Computed values

Within r2SCAN meta-GGA, an H atom (neighbours Ga at 1.65 Å (which has 3 O), Ga at 1.75 Å (4 O); nearest O at 2.49 and 2.52 Å; H at 2.28 Å) at an O vacancy holding two H (charge 0; as two H on metals; the missing O was bonded to 3 Ga; nearest metals Ga at 1.6 Å, Ga at 2.1 Å, Ga at 2.4 Å, In at 3.3 Å and Ga at 3.4 Å) in amorphous indium-gallium oxide (1:1 In:Ga) (remark: such values missed their lab check, which had only other elements; a learned potential made the glass; includes a lasting rearrangement of the glass) is found to have a NQCC C_Q for ²H of 0.098 MHz and an EFG asymmetry parameter η of 0.05.
Within HSE06 on r2SCAN geometries, an H atom (neighbours In at 1.78 Å (which has 4 O), In at 2.00 Å (5 O); nearest O at 2.55 and 2.58 Å) at an O vacancy holding one H (charge -1; as H on metal; the missing O was bonded to 3 In; nearest metals In at 1.9 Å, In at 2.0 Å, In at 2.7 Å, Zn at 3.0 Å and Zn at 3.1 Å) in amorphous indium-zinc oxide (2:1 In:Zn) (remark: such values missed their lab check, which had only other elements; a learned potential made the glass; it may ionize in a larger cell; metals trap two of the electrons, and in HSE06 such forms are almost never as stable as charge +1) is found to have a NQCC C_Q for ²H of 0.062 MHz and an EFG asymmetry parameter η of 0.28.
An H atom (of a hydroxyl; nearest O at 0.968 and 2.50 Å; its O has Zn at 2.03 Å (which has 4 O), Zn at 2.12 Å (5 O), In at 2.37 Å (5 O)) at interstitial H (charge -1; as a hydroxyl; nearest metals Zn at 2.5 Å, Zn at 2.6 Å, In at 2.8 Å, Ga at 2.9 Å and Zn at 3.1 Å) in amorphous InGaZnO4 of low density (5.24 g/cm³) was studied in r2SCAN meta-GGA (remark: such values missed their lab check, which had only other elements; a learned potential made the glass; the structure isn't a minimum in HSE06; metals trap two of the electrons, and in HSE06 such forms are almost never as stable as charge +1), where its NQCC C_Q for ²H equals 0.299 MHz and its EFG asymmetry parameter η equals 0.05.
Within HSE06 on r2SCAN geometries, an H atom (neighbours Zn at 1.70 Å (which has 3 O), Zn at 1.84 Å (3 O); nearest O at 2.62 and 2.92 Å) at an O vacancy holding one H (charge +1; as H on metal; the missing O was bonded to 2 In and 2 Zn; nearest metals Zn at 1.9 Å, Zn at 2.2 Å, In at 2.4 Å, In at 2.4 Å and Zn at 3.1 Å) in amorphous indium-zinc oxide (1:3 In:Zn) (remark: such values missed their lab check, which had only other elements; a learned potential made the glass) is found to have a NQCC C_Q for ²H of 0.043 MHz and an EFG asymmetry parameter η of 0.50.